When the perovskite polymorph of SrTiO3 ((111) layer biaxially strained by 0%, R3c space group, pseudocubic axes a, b, c sorted from shortest to longest) is calculated with r2SCAN+rVV10 (remark: not checked against measurements; its symmetry isn't settled), the lattice constant a is 3.896 Å, the lattice constant b is 3.897 Å, the lattice constant c is 3.897 Å, the volume per formula unit is 59.17 Å³ and the mean bond angle at the anions that join octahedra is 173.2 degrees. When the etch step H(g) → H (on the site's own Si), with the surface's Ge-Si (the named bond) parted (the first reaction of H• near the Si-Ge back bond of (*Ge)2SiH2; once the site has reacted with 1 H2) on Si0.5Ge0.5(100)-(2×1), with one H on each dimer atom (starting geometry around one Si atom: Si-H bonds of 1.49 and 1.49 Å, Si-Ge bonds of 2.38 and 2.38 Å, in a cell of 1.22 nm²) is calculated with r2SCAN+rVV10 (remark: one random arrangement of the alloy), the zero-point correction to the reaction energy (from the separated reactants to the product) is 0.20 eV. We ran r2SCAN-D4//ωB97X-D3(BJ) on the gas-phase dissociative electron attachment e⁻ + AlMe2(nBu) → AlMe(nBu) + CH3⁻ (remark: not checked against measurements) and found that its thermochemical threshold energy at 0 K is 3.39 eV. We ran r2SCAN+rVV10 on Ga-doped SrTiO3 perovskite with 1 Ga on Ti sites and 1 interstitial hydrogen per 4 f.u. (configuration: lowest-energy found, stress: none, space group: Pm) (remark: not checked against measurements) and found that its largest displacement of O from its ideal site is 0.41 Å, its mean bond length of H is 0.975 Å, its shortest bond of H is 0.975 Å and its effective coordination number of H is 1. We ran PBEsol on r2SCAN+rVV10 geometries on a slab model of the orthorhombic Pca21 ZrO2 (011) surface (free-standing, 8 cation layers) (polar along c, 1 × (2 N in place of 3 O) on each face of the 38 Å² cell) (remark: not checked against measurements; includes the effect of the field from its faces' net charge; it may have no barrier to the lower form; rough, as the bare film leaves this phase; only metastable) and found that its energy change from the bare film (per 3 O replaced by 2 N, taking up NH3 and giving off H2O, negative if favorable) is 4.744 eV. We ran ωB97M-V//ωB97X-D3(BJ) on the gas-phase dissociation NiCl2(NMe3)⁻ → NiCl(NMe3) + Cl⁻ (remark: not checked against measurements; an electronic state is unsure) and found that its dissociation energy at 0 K is 1.73 eV. When a lattice Al atom given an initial recoil energy in aluminum oxide (Al2O3) (α-Al2O3 structure type, 6 coordinating O atoms, supercell of 190 atoms at 0 K, launched along [1 -0.81 -0.19 -0.49] with 56.3 eV of kinetic energy, 39° from the vector to a coordinating atom, Al atom 3.1 Å ahead lying 0.7 Å off the recoil line, individual trajectory) is calculated with r2SCAN molecular dynamics, the time of the highest potential energy is 66.6 fs, the distance of the struck atom from its site (at the highest potential energy) is 3.41 Å, the closest Al-Al approach in the cell is 1.57 Å, the closest Al-O approach in the cell is 1.31 Å and the closest O-O approach in the cell is 1.87 Å. We ran r2SCAN on a Ga atom (neighbours O at 1.79, 1.82 and 1.83 Å; nearest metal In at 2.87 Å; 2.52 Å from the defect) with the most spin in its sphere at an O vacancy holding one H (charge 0; as H on metal; the missing O was bonded to 2 Ga and 1 Zn; nearest metals Ga at 1.9 Å, Zn at 1.9 Å, Ga at 2.5 Å, Ga at 3.2 Å and In at 3.4 Å) in amorphous multicomponent oxide with In, Ga and Zn cations in a mole ratio of 1:3:2 (remark: not checked against measurements; a learned potential made the glass; this method's Ga and In couplings were 30 to 70% too small in two measured radicals; the isotropic part lacks core polarization; this form is never the stable one in HSE06) and found that its isotropic ⁶⁹Ga hyperfine coupling is 1061 MHz, its principal ⁶⁹Ga hyperfine value (smallest in size) is 1006 MHz, its principal ⁶⁹Ga hyperfine value (middle in size) is 1009 MHz and its principal ⁶⁹Ga hyperfine value (largest in size) is 1168 MHz. We ran r2SCAN on Al_Ru substitution at the Σ3 (111)[1-10] STGB in CsCl-type RuAl (with 1.62 solute atoms per square nanometre) (remark: not checked against measurements) and found that its segregation energy from the same sort of site in bulk RuAl (negative if bound) (most stable site) is -0.53 eV. When vanadium tetraphosphide (VP4) [C2/c] is calculated with r2SCAN+rVV10//rev-vdW-DF2 (remark: not checked against measurements), the formation energy (from solid V and black phosphorus) is -0.44 eV/atom. We ran detailed balance with unit sticking on rev-vdW-DF2 on cyclo[CH(SiCl3)CHCHCHCH] adsorbed on Si-terminated C49-TiSi2(021) (axes a < c < b) (remark: this method missed its lab check on binding energies) and found that its log10 of the desorption rate constant in s⁻¹ (200 °C) is 7.0, its log10 of the desorption rate constant in s⁻¹ (300 °C) is 9.1 and its log10 of the desorption rate constant in s⁻¹ (400 °C) is 10.5. We ran TASK on r2SCAN geometries on β-Ga2O3 (C2/m) with Mo on 2.5% of the Ga sites (9.5×10²⁰ cm⁻³) (periodic array of neutral dopants, site beside 6 O, at the undoped r2SCAN lattice, no spin-orbit coupling) (remark: not checked against measurements) and found that its mean energy of the majority-spin Mo d level in the conduction band (above the valence band edge) is 6.73 eV, its bottom of the majority-spin Mo d level in the conduction band (above the valence band edge) is 6.52 eV, its top of the majority-spin Mo d level in the conduction band (above the valence band edge) is 7.10 eV, its filling of the majority-spin Mo d level in the conduction band is 0.0 % and its share on Mo of the majority-spin Mo d level in the conduction band is 45 %. When initially bare bixbyite In2O3(111), after adsorbing 10.1 HF per nm² (1.78 nm² cell) is calculated with HSE06//r2SCAN+rVV10 (remark: a rebuilt layer, which a real surface needn't reach), the highest occupied level of the slab's upper half (relative to vacuum) is -8.38 eV and the lowest unoccupied level of the slab's upper half (relative to vacuum) is -3.85 eV. When e + ZrF4(pyridine) → ZrF4⁻ + pyridine (dissociative attachment, gas phase) (py: pyridine) is calculated with PBE0-D3(BJ)//ωB97X-D3(BJ) (remark: not checked against measurements), the thermochemical threshold energy at 0 K is 0.46 eV. When the etch step (*Ge)3Ge(OH) + HF(g) → (*Ge)2GeF(OH) + *GeH (HF breaking the Ge-Ge back bond) on Ge(111):H (1 H per top Ge) (simulation box with 1.25 nm² in-plane area) is calculated with transition-state theory on HSE06-D3(BJ)//r2SCAN+rVV10 (remark: r2SCAN+rVV10 missed its lab check on barriers; a structure isn't fully relaxed), the log10 of the rate of crossing the barrier in s⁻¹ (from the gas at 1 Torr, per free site, 25 °C) is -26.1, the log10 of the rate of crossing the barrier in s⁻¹ (from the gas at 1 Torr, per free site, 250 °C) is -13.6 and the log10 of the rate of crossing the barrier in s⁻¹ (from the gas at 1 Torr, per free site, 600 °C) is -6.9. We ran RPBE + a Boltzmann size-effect model on Au2TiAl [Fm-3m] ((111) top surface, current along [10-1], single crystal with fully diffuse surfaces) (remark: not checked against measurements; its bulk resistivity comes from a calculation that missed its lab check; the lattice has imaginary phonons at 295 K in one or more functionals) and found that its square-wire resistivity at 295 K (5 nm wide) is 78.5 μΩ cm, its square-wire resistivity at 295 K (10 nm wide) is 64.1 μΩ cm and its square-wire resistivity at 295 K (20 nm wide) is 57.5 μΩ cm.